DFT results

Compound; Symmetry; System; Method; Result
Ta3Nb2C5; C2/m; +1% biaxial strain in the (001) plane; MACE-MPA-0 (machine-learned potential); "strain energy Es 4.871 meV/atom; avg. in-plane stress (+ = tension) 6.787 GPa"
InGaZnO4; No. 160; under uniaxial strain of +1.5% in the [1-100] direction; PET-OMat-S (machine-learned potential); "strain energy Es 1.251 meV/atom; σ (uniaxial, tension positive) 2.217 GPa"
ScMnNi4In2; No. 166; -0.75% biaxial strain parallel to (0001); MACE-MPA-0 (machine-learned potential); "strain energy Es 1.301 meV/atom; avg. in-plane stress (+ = tension) -1.900 GPa"
wurtzite AlN; -; +2.4% biaxial strain parallel to (0001); PET-MAD-S 1.6 (machine-learned potential); "strain energy Es 15.51 meV/atom; avg. in-plane stress (+ = tension) 9.515 GPa"